DFT results

α-Si3N4 (P31c), Ta on Si's site, on the 6c site with 4 N neighbours at a mean 1.74 Å by HSE06 (remark: this method missed its lab check on levels) → zero phonon line (hole capture at charge 0) 3.45 eV, relaxation energy (hole capture at charge 0) 0.67 eV, mean phonon energy (hole capture at charge 0) 112 meV, lower bound on the Huang Rhys factor (hole capture at charge 0) 5.9, classical barrier to nonradiative capture (hole capture at charge 0) 2.90 eV, emission peak if radiative (hole capture at charge 0) 2.78 eV
YAl3N4 (Cm), W on Al's site, an ordered alloy, on the 2a site with 4 N neighbours at a mean 1.96 Å by r2SCAN with HSE06 band edges (remark: an unsure finite-size correction) → zero phonon line (electron capture at charge +3) 1.89 eV, relaxation energy (electron capture at charge +3) 0.83 eV, mean phonon energy (electron capture at charge +3) 77 meV, lower bound on the Huang Rhys factor (electron capture at charge +3) 10.7, classical barrier to nonradiative capture (electron capture at charge +3) 0.34 eV, emission width at 300 K (electron capture at charge +3) 0.62 eV
monoclinic HfO2, Ru substituting for Hf (Ru_Hf) by HSE06 → zero phonon line (electron capture at charge 0) 2.96 eV, relaxation energy (electron capture at charge 0) 0.86 eV, mean phonon energy (electron capture at charge 0) 77 meV, lower bound on the Huang Rhys factor (electron capture at charge 0) 11.2, classical barrier to nonradiative capture (electron capture at charge 0) 1.28 eV, emission peak if radiative (electron capture at charge 0) 2.10 eV
3C-SiC (F-43m), Rh on Si's site by HSE06 (remark: a lower state may be missing) → zero phonon line (hole capture at charge 0) 1.69 eV, relaxation energy (hole capture at charge 0) 0.28 eV, mean phonon energy (hole capture at charge 0) 84 meV, lower bound on the Huang Rhys factor (hole capture at charge 0) 3.4, classical barrier to nonradiative capture (hole capture at charge 0) 1.74 eV, emission peak if radiative (hole capture at charge 0) 1.40 eV
tetragonal BaTiO3 (P4mm), Y on Ba's site by DD-RSH-CAM (remark: the perfect host is probably unstable at 0 K; this method missed its lab check on levels) → zero phonon line (hole capture at charge 0) 3.65 eV, relaxation energy (hole capture at charge 0) 1.11 eV, mean phonon energy (hole capture at charge 0) 84 meV, lower bound on the Huang Rhys factor (hole capture at charge 0) 13.2, classical barrier to nonradiative capture (hole capture at charge 0) 1.46 eV, emission peak if radiative (hole capture at charge 0) 2.54 eV
C (Fd-3m, No. 227), interstitial Si (Si_i) by r2SCAN with HSE06 band edges (remark: a lower state may be missing; not converged with the cell's size) → zero phonon line (hole capture at charge -1) 2.98 eV, relaxation energy (hole capture at charge -1) 0.37 eV, mean phonon energy (hole capture at charge -1) 124 meV, lower bound on the Huang Rhys factor (hole capture at charge -1) 3.0, classical barrier to nonradiative capture (hole capture at charge -1) 4.65 eV, emission width at 300 K (hole capture at charge -1) 0.51 eV
alpha-Al2O3 (R-3c), interstitial Ta by r2SCAN with HSE06 band edges (remark: a lower state may be missing; the guest may have taken a host atom's site; an unsure finite-size correction) → zero phonon line (hole capture at charge +3) 4.22 eV, relaxation energy (hole capture at charge +3) 1.87 eV, emission width at 300 K (hole capture at charge +3) 0.86 eV
zinc-blende AlAs (F-43m), Bi on Al's site by DD-RSH-CAM → zero phonon line (hole capture at charge 0) 1.19 eV, relaxation energy (hole capture at charge 0) 0.20 eV, mean phonon energy (hole capture at charge 0) 37 meV, classical barrier to nonradiative capture (hole capture at charge 0) 1.24 eV, emission peak if radiative (hole capture at charge 0) 0.99 eV, emission width at 300 K (hole capture at charge 0) 0.26 eV